compound, space group, functional, resistivity ρ at 300 K [μΩ cm]
Sc3GeS2, P-3m1, PBEsol, 41.5